Simulation summary

Task: estimate the r2SCAN result for LiAu5Zn2 (Pbam).
Answer: bulk modulus 118 GPa

Task: estimate the r2SCAN result for BiCa2Na3O6 (Fddd).
Answer: bulk modulus 82 GPa

Task: estimate the DD-RSH-CAM with spin-orbit coupling result for Ta2Cu3Tl3S8 (C2).
Answer: calculated excess of the least direct gap over the band gap by DD-RSH-CAM 0.40 eV

Task: estimate the r2SCAN result for ordered Ta0.2Nb0.8C (R-3m).
Answer: shear modulus 194 GPa and Young's modulus 482 GPa

Q: What does r2SCAN+rVV10 give for Sn3CuCa (I4mm)?
A: The density is 6.19 g/cm³, the energy above competing phases is 87 meV/atom, the cohesive energy is 3.61 eV/atom and the states at Fermi level is 0.27 per eV per atom.

Task: estimate the r2SCAN result for Rh4NiGe2 (Pnma).
Answer: shear modulus 71 GPa and Young's modulus 191 GPa

Task: estimate the r2SCAN result for the (11-21) surface of ZrOsGe (P-62m).
Answer: adsorption energy of whole H2O in r2SCAN -1.01 eV

Task: estimate the HSE06 result for BeAg2SiS4 (I-4).
Answer: energy of the cheapest swap of two unlike atoms 1.36 eV

Q: What does r2SCAN give for Tl2I3O9 (P-1)?
A: The shear modulus is 16 GPa and the Young's modulus is 40 GPa.

Task: estimate the HSE06 result for Al24HgCa15O52 (R3m).
Answer: calculated band gap 4.8 eV

Q: What does r2SCAN give for MgMnBi (P21/m)?
A: The elongation of the equilibrium shape is 1.05, the flatness of the equilibrium shape is 1.37, the share of the equilibrium shape on its main form of face is 45 %, the mean surface energy of the equilibrium shape is 0.493 J/m², the formation energy of a 5 nm particle is -0.021 eV per atom and the sphericity of the equilibrium shape is 0.87.

Task: estimate the r2SCAN result for hexagonal Laves phase V2Zr.
Answer: energy of formation 0.0 eV/atom

Task: estimate the PBEsol result for YZr5N4 (C2/m).
Answer: density 6.75 g/cm³ and states at Fermi level 0.47 per eV per atom

Q: What does r2SCAN give for Zn5Pt6Mn(100) surface (Cmmm)?
A: The surface energy is 1.8 J/m2.

Task: estimate the r2SCAN+rVV10 result for Bi3AsTe3S3 (R3m).
Answer: net moment 0.0 μB/atom

Q: What does r2SCAN give for Ga4Ni3Li(01-15) surface (R-3m) (no spin)?
A: The work function is 4.1 eV.

Task: estimate the r2SCAN+rVV10 result for Pb15CoTe24 (P1).
Answer: volume 34 Å³/atom

Q: What does r2SCAN give for Bi3SbS6(10-1) surface (P2_1/m)?
A: The surface energy is 0.2 J/m2.

Q: What does r2SCAN give for Bi3PbPd12 (Pmm2)?
A: The shear modulus is 31 GPa and the Young's modulus is 86 GPa.

Q: What does r2SCAN+rVV10 give for TiSCl (Pmmn)?
A: The exfoliation energy is 17.8 meV/Å².

Task: estimate the r2SCAN result for WCs2O4 (Pnma).
Answer: shear modulus 6 GPa and Young's modulus 16 GPa

Task: estimate the r2SCAN result for Chevrel phase Mo6ErS8.
Answer: bulk modulus 98 GPa

Q: What does r2SCAN+rVV10 give for Zn2Sn2AsP3 (C2)?
A: The calculated band gap is 1.0 eV.

Q: What does G0W0 with spin-orbit coupling give for 2H-SnS2 (P-3m1)?
A: The calculated band gap is 2.3 eV.
Experimentally, it has a band gap of 2.3 eV (hexagonal).